Crystal; Symmetry; Case; Functional; Remark; Result; measured
β-FeB4O7; -; Ge-on-B substitution (site 2 of 2), 1/16 substitution; r2SCAN; -; "lattice constant a 11.04 Å; lattice constant b 6.611 Å; lattice constant c 5.240 Å; mean distance from the doped site to its 4 nearest neighbours 1.721 Å; change in volume per atom 3.813 %"; -
Co2PtAl3; P4/mmm; (110) surface, 7.9 Å film; r2SCAN; -; net magnetic moment 0.3 μB per atom; -
AlInN2; No. 6; -; MGGAC; -; "calculated widest gap near the Fermi level 1.721 eV; calculated gap between filled and empty levels 1.721 eV"; Al0.5In0.5N (alloy, wurtzite, P63mc): optical gap = 2.56 eV (film, sputtered on sapphire, degenerate n-type 10^20-10^21 cm-3, Burstein-Moss shifted)
Ga7AlP4As4; R3m; -; r2SCAN; -; "calculated widest gap near the Fermi level 1.536 eV; calculated gap between filled and empty levels 1.536 eV"; -
AlB3N2P2; No. 8; ultrathin sheet, 1-layer-thick film; HSE12; -; calculated smallest direct gap 3.566 eV; -
monoclinic indium vanadate; No. 12; Hg-on-In substitution (site 1 of 2), 1/4 substitution; r2SCAN; -; "lattice constant b 9.685 Å; lattice constant c 7.077 Å; change in volume per atom 1.924 %"; -
AlZn2SrSi; No. 107; neutral Si vacancy, 25 atoms per supercell; r2SCAN; -; "mean outward shift of the defect site's first shell of neighbours 0.108 Å; largest shift of a host atom 0.158 Å"; -
Ag3PdSc3O8; No. 12; Cu-on-Ag substitution (site 2 of 2), 1/6 substitution; HSE06; -; "calculated widest gap near the Fermi level 2.031 eV; calculated gap between filled and empty levels 2.031 eV"; -
GaIrSr2O6; No. 12; neutral O self-interstitial, 30 atoms per supercell; vdW-DF2; -; "density of states within about 0.4 eV of the Fermi level 0.490 states/eV per atom; spin polarisation near the Fermi level -15.94 %; net spin moment of the cell 3.742 μB; largest spin moment on one atom 0.699 μB"; -
PtSn2TiS8; No. 10; neutral H interstitial defect, 24 atoms per supercell; rVV10; -; density of states within about 0.4 eV of the Fermi level 0.153 states/eV per atom; -
ReMo3S7Te; No. 6; neutral S vacancy (site 6 of 7), 24-atom cell, μ_i = μ_i(pure element); HSE06; doubtful: it includes the strain energy of another functional's geometry; formation energy 3.1 eV; -
Cu6Zn5Ge; P2/m; Ni substituting for Cu (next to 4 Cu, 2 Ge and 6 Zn), 1 in 12; r2SCAN+rVV10; -; substitution energy -0.4 eV; -
ZnRh5Fe4(110) surface; No. 123; thickness t = 6.3 Å; HSEsol; -; calculated band gap 0.0 eV; -
GaRuMnTa(110) surface; No. 216; thickness t = 8.5 Å; HSE06; -; largest spin moment on one atom 4.039 μB; -
InAuSc; No. 187; -; PBEsol; -; volume 20 Å³ per atom; -
GaMg3Ca2; No. 166; Zn-on-Ga substitution, 1/4 substitution; r2SCAN; -; density of states within about 0.4 eV of the Fermi level 0.560 states/eV per atom; -